Simulation summary

With SevenNet-0 (machine-learned potential), we obtain for Mg2La3In (P4/mmm) a C44 of 16.86 GPa, a ν_VRH of 0.392, a polycrystalline P-wave velocity of 3.186 km s⁻¹, a vt (polycrystal) of 1.341 km s⁻¹ and a Debye temperature derived from elastic moduli of 143.5 K.

With SevenNet-l3i5 (machine-learned potential), we obtain for CsMg4SbBi2 (P4/mmm) a C44 of 4.53 GPa, a ν_VRH of 0.319, a polycrystalline P-wave velocity of 2.230 km s⁻¹, a vt (polycrystal) of 1.150 km s⁻¹ and a Debye temperature derived from elastic moduli of 119.2 K.

Calculations on Ti2TaPb (P4/mmm) with PET-OMAD-S (machine-learned potential) yield a C44 of 59.16 GPa, a ν_VRH of 0.342, a polycrystalline P-wave velocity of 3.861 km s⁻¹, a vt (polycrystal) of 1.891 km s⁻¹ and a Debye temperature derived from elastic moduli of 240.1 K.

Calculations on SrMnIrP2 (I-4m2) with PET-OMat-S (machine-learned potential) yield a C44 of 29.79 GPa, a ν_VRH of 0.288, a polycrystalline P-wave velocity of 4.297 km s⁻¹, a vt (polycrystal) of 2.346 km s⁻¹ and a Debye temperature derived from elastic moduli of 296.6 K.

Calculations on CaY2Te3 (P-3m1) with SevenNet-l3i5 (machine-learned potential) yield a C44 of 30.45 GPa, a ν_VRH of 0.332, a polycrystalline P-wave velocity of 3.509 km s⁻¹, a vt (polycrystal) of 1.762 km s⁻¹ and a Debye temperature derived from elastic moduli of 188.2 K.

With PET-OMat-S (machine-learned potential), we obtain for Al3AsSb2 (P3m1) a C44 of 27.14 GPa, a ν_VRH of 0.257, a Vickers hardness (empirical model) of 4.617 GPa, a polycrystalline P-wave velocity of 4.862 km s⁻¹, a vt (polycrystal) of 2.780 km s⁻¹ and a Debye temperature derived from elastic moduli of 303.1 K.

With PBEsol, we obtain for MgPdCuGa (F-43m) a C44 of 67.30 GPa and a ν_VRH of 0.369.

Calculations on Sc3InS6 (R3) with MACE-MPA-0 (machine-learned potential) yield a C44 of 32.36 GPa, a ν_VRH of 0.327, a polycrystalline P-wave velocity of 5.844 km s⁻¹, a vt (polycrystal) of 2.965 km s⁻¹ and a Debye temperature derived from elastic moduli of 355.4 K.

Calculations on NbVW2 (F-43m) with HSEsol yield a C44 of 26.34 GPa, a ν_VRH of 0.416, a polycrystalline P-wave velocity of 4.913 km s⁻¹, a vt (polycrystal) of 1.862 km s⁻¹ and a Debye temperature derived from elastic moduli of 253.8 K.

With PET-OMAD-S (machine-learned potential), we obtain for Pt2CuAl (P4/mmm) a C44 of 96.05 GPa, a ν_VRH of 0.313, a polycrystalline P-wave velocity of 4.610 km s⁻¹, a vt (polycrystal) of 2.405 km s⁻¹ and a Debye temperature derived from elastic moduli of 335.6 K.

Calculations on BaZn2AgGe (I4mm) with PET-MAD-S 1.6 (machine-learned potential) yield a C44 of 26.67 GPa, a ν_VRH of 0.315, a polycrystalline P-wave velocity of 3.537 km s⁻¹, a vt (polycrystal) of 1.839 km s⁻¹ and a Debye temperature derived from elastic moduli of 217.5 K.

Calculations on Ni2AuSn2 (P3m1) with MACE-MPA-0 (machine-learned potential) yield a C44 of 39.20 GPa, a ν_VRH of 0.336, a polycrystalline P-wave velocity of 4.061 km s⁻¹, a vt (polycrystal) of 2.018 km s⁻¹ and a Debye temperature derived from elastic moduli of 260.1 K.